Calculated properties

- amorphous SiO$_{2}$ surface with OH at an areal density of 4.1 nm⁻², Cl atom (in a molecule with no bond to the surface; bonded to Si; one of 6 alike) of intact adsorbed Si2Cl6, θ = 0.69 nm⁻²: HSE06 ΔSCF on r2SCAN+rVV10 geometries (remark: its lab check passed, but had no case like this; one small patch, and a learned potential made the glass; the surface is metastable, as it has a lower form) core-level Cl 2p3/2 binding energy (from the vacuum level of the adsorbate-free surface, calibrated to one measured line) 205.85 eV